Computed values

HSE06 on r2SCAN+rVV10 geometries predicts that an SnS-type monolayer of SnSe (at +2% strain along the zigzag axis with the other axis held, uniform polarization reversal at fixed lattice) (remark: not checked against measurements; not at this method's own saddle) has an activation barrier for polarization switching of 55.84 meV per 4-atom cell.